First-principles data

AlIn3N6Sc2 (space group P31m) by r2SCANh (remark: doubtful: it includes the strain energy of another functional's geometry) => energy relative to the composition-weighted average of AlInN2 and ScInN2 in their P3m1 forms -8.750 meV atom⁻¹